Computed values

crystal, space group, method, result
Pb3SnI8, P3m1, rev-vdW-DF2, effective mass of electrons 0.35 m₀
TiZr2Al, R-3m, SevenNet-l3i5 (machine-learned potential), volume per atom 19.9 Å^3/atom